Simulation summary

We ran r2SCAN+rVV10 shifted to the HSE06 gap on ErTmAg2S4 (erbium thulium silver sulfide) (space group P2/m, monoclinic) (remark: 4f levels left out) and found that its lowest photon energy with direct absorption coefficient α_dir ≥ 1 μm⁻¹ is 3.44 eV, its theoretical absorption onset energy minus bandgap is 0.41 eV, its lowest photon energy with direct absorption coefficient α_dir ≥ 10 μm⁻¹ is 3.62 eV, its optical absorption coefficient for vertical transitions at a wavelength of 589 nm is 0.00 per μm and its limiting efficiency of a 0.5-micrometre-thick solar cell based on the direct absorption spectrum is 1.6 %.

We ran r2SCAN+rVV10 shifted to the HSE06 gap on C5H3CdN5O2 (space group P21/c) and found that its lowest photon energy with direct absorption coefficient α_dir ≥ 1 μm⁻¹ is 3.56 eV, its theoretical absorption onset energy minus bandgap is 0.07 eV, its lowest photon energy with direct absorption coefficient α_dir ≥ 10 μm⁻¹ is 4.71 eV, its optical absorption coefficient for vertical transitions at a wavelength of 589 nm is 0.00 per μm and its limiting efficiency of a 0.5-micrometre-thick solar cell based on the direct absorption spectrum is 1.0 %.

We ran r2SCAN shifted to the HSE06 gap on ScKGe2O6 (space group C2/c, monoclinic) and found that its lowest photon energy with direct absorption coefficient α_dir ≥ 1 μm⁻¹ is 5.94 eV, its theoretical absorption onset energy minus bandgap is 0.33 eV, its lowest photon energy with direct absorption coefficient α_dir ≥ 10 μm⁻¹ is 6.51 eV, its optical absorption coefficient for vertical transitions at a wavelength of 589 nm is 0.00 per μm and its limiting efficiency of a 0.5-micrometre-thick solar cell based on the direct absorption spectrum is 0.0 %.

We ran r2SCAN shifted to the HSE06 gap on PbCeF6 (space group P2/c) and found that its lowest photon energy with direct absorption coefficient α_dir ≥ 1 μm⁻¹ is 3.38 eV, its theoretical absorption onset energy minus bandgap is 0.15 eV, its lowest photon energy with direct absorption coefficient α_dir ≥ 10 μm⁻¹ is 3.54 eV, its optical absorption coefficient for vertical transitions at a wavelength of 589 nm is 0.00 per μm and its limiting efficiency of a 0.5-micrometre-thick solar cell based on the direct absorption spectrum is 1.8 %.

When KSr2IrH8 (space group P-3m1) is calculated with r2SCAN shifted to the HSE06 gap, the lowest photon energy with direct absorption coefficient α_dir ≥ 1 μm⁻¹ is 3.98 eV, the theoretical absorption onset energy minus bandgap is 1.10 eV, the lowest photon energy with direct absorption coefficient α_dir ≥ 10 μm⁻¹ is 4.01 eV, the optical absorption coefficient for vertical transitions at a wavelength of 589 nm is 0.00 per μm and the limiting efficiency of a 0.5-micrometre-thick solar cell based on the direct absorption spectrum is 0.0 %.

When TlPb3Br7 (thallium lead bromide) (space group C2/m, monoclinic) is calculated with r2SCAN+rVV10 shifted to the HSE06 gap, the lowest photon energy with direct absorption coefficient α_dir ≥ 1 μm⁻¹ is 3.54 eV, the theoretical absorption onset energy minus bandgap is 0.19 eV, the lowest photon energy with direct absorption coefficient α_dir ≥ 10 μm⁻¹ is 3.85 eV, the optical absorption coefficient for vertical transitions at a wavelength of 589 nm is 0.00 per μm and the limiting efficiency of a 0.5-micrometre-thick solar cell based on the direct absorption spectrum is 1.0 %.

We ran r2SCAN shifted to the HSE06 gap on AgCuF3 (silver copper fluoride) (space group C2/m, monoclinic) and found that its lowest photon energy with direct absorption coefficient α_dir ≥ 1 μm⁻¹ is 3.29 eV, its theoretical absorption onset energy minus bandgap is 0.11 eV, its lowest photon energy with direct absorption coefficient α_dir ≥ 10 μm⁻¹ is 3.50 eV, its optical absorption coefficient for vertical transitions at a wavelength of 589 nm is 0.00 per μm and its limiting efficiency of a 0.5-micrometre-thick solar cell based on the direct absorption spectrum is 2.3 %.

When LiSrWF8 (lithium strontium tungsten fluoride) (space group I-4, tetragonal) is calculated with r2SCAN+U shifted to the HSE06 gap, the lowest photon energy with direct absorption coefficient α_dir ≥ 1 μm⁻¹ is 6.23 eV, the theoretical absorption onset energy minus bandgap is 2.75 eV, the lowest photon energy with direct absorption coefficient α_dir ≥ 10 μm⁻¹ is 7.45 eV, the optical absorption coefficient for vertical transitions at a wavelength of 589 nm is 0.00 per μm and the limiting efficiency of a 0.5-micrometre-thick solar cell based on the direct absorption spectrum is 0.1 %.

We ran r2SCAN shifted to the HSE06 gap on Ba3P3O10Cl (space group Pca2_1, orthorhombic) and found that its lowest photon energy with direct absorption coefficient α_dir ≥ 1 μm⁻¹ is 7.68 eV, its theoretical absorption onset energy minus bandgap is 0.64 eV, its lowest photon energy with direct absorption coefficient α_dir ≥ 10 μm⁻¹ is 8.23 eV, its optical absorption coefficient for vertical transitions at a wavelength of 589 nm is 0.00 per μm and its limiting efficiency of a 0.5-micrometre-thick solar cell based on the direct absorption spectrum is 0.0 %.

We ran r2SCAN+U shifted to the HSE06 gap on KGdNiO3 (potassium gadolinium nickel oxide) (space group Cmcm, orthorhombic) and found that its lowest photon energy with direct absorption coefficient α_dir ≥ 1 μm⁻¹ is 3.52 eV, its theoretical absorption onset energy minus bandgap is 0.07 eV, its lowest photon energy with direct absorption coefficient α_dir ≥ 10 μm⁻¹ is 4.96 eV, its optical absorption coefficient for vertical transitions at a wavelength of 589 nm is 0.00 per μm and its limiting efficiency of a 0.5-micrometre-thick solar cell based on the direct absorption spectrum is 1.1 %.

When NaTlMnCl4 (space group P21/m) is calculated with r2SCAN+U+rVV10 shifted to the HSE06 gap, the lowest photon energy with direct absorption coefficient α_dir ≥ 1 μm⁻¹ is 5.08 eV, the theoretical absorption onset energy minus bandgap is 0.22 eV, the lowest photon energy with direct absorption coefficient α_dir ≥ 10 μm⁻¹ is 5.40 eV, the optical absorption coefficient for vertical transitions at a wavelength of 589 nm is 0.00 per μm and the limiting efficiency of a 0.5-micrometre-thick solar cell based on the direct absorption spectrum is 0.0 %.

We ran r2SCAN+rVV10 shifted to the HSE06 gap on KAg2BiCl6 (potassium silver bismuth chloride) (space group R3, rhombohedral) and found that its lowest photon energy with direct absorption coefficient α_dir ≥ 1 μm⁻¹ is 4.12 eV, its theoretical absorption onset energy minus bandgap is 0.17 eV, its lowest photon energy with direct absorption coefficient α_dir ≥ 10 μm⁻¹ is 4.53 eV, its optical absorption coefficient for vertical transitions at a wavelength of 589 nm is 0.00 per μm and its limiting efficiency of a 0.5-micrometre-thick solar cell based on the direct absorption spectrum is 0.0 %.

When Hg2P2O7·2H2O (space group P-1, triclinic) is calculated with r2SCAN shifted to the HSE06 gap, the lowest photon energy with direct absorption coefficient α_dir ≥ 1 μm⁻¹ is 4.31 eV, the theoretical absorption onset energy minus bandgap is 0.54 eV, the lowest photon energy with direct absorption coefficient α_dir ≥ 10 μm⁻¹ is 5.50 eV, the optical absorption coefficient for vertical transitions at a wavelength of 589 nm is 0.00 per μm and the limiting efficiency of a 0.5-micrometre-thick solar cell based on the direct absorption spectrum is 0.0 %.

When NaLaI4 (space group P2/m) is calculated with r2SCAN+rVV10 shifted to the HSE06 gap, the lowest photon energy with direct absorption coefficient α_dir ≥ 1 μm⁻¹ is 3.64 eV, the theoretical absorption onset energy minus bandgap is 0.31 eV, the lowest photon energy with direct absorption coefficient α_dir ≥ 10 μm⁻¹ is 4.14 eV, the optical absorption coefficient for vertical transitions at a wavelength of 589 nm is 0.00 per μm and the limiting efficiency of a 0.5-micrometre-thick solar cell based on the direct absorption spectrum is 0.9 %.

When Li2AcPuO6 (lithium actinium plutonium oxide) (space group R-3, rhombohedral) is calculated with r2SCAN shifted to the HSE06 gap, the lowest photon energy with direct absorption coefficient α_dir ≥ 1 μm⁻¹ is 3.44 eV, the theoretical absorption onset energy minus bandgap is 0.07 eV, the lowest photon energy with direct absorption coefficient α_dir ≥ 10 μm⁻¹ is 3.53 eV, the optical absorption coefficient for vertical transitions at a wavelength of 589 nm is 0.00 per μm and the limiting efficiency of a 0.5-micrometre-thick solar cell based on the direct absorption spectrum is 1.5 %.

We ran r2SCAN shifted to the HSE06 gap on Sr2LaNpO6 (strontium lanthanum neptunium oxide) (space group P2_1/c, monoclinic) and found that its lowest photon energy with direct absorption coefficient α_dir ≥ 1 μm⁻¹ is 4.18 eV, its theoretical absorption onset energy minus bandgap is 0.96 eV, its lowest photon energy with direct absorption coefficient α_dir ≥ 10 μm⁻¹ is 5.70 eV, its optical absorption coefficient for vertical transitions at a wavelength of 589 nm is 0.00 per μm and its limiting efficiency of a 0.5-micrometre-thick solar cell based on the direct absorption spectrum is 0.4 %.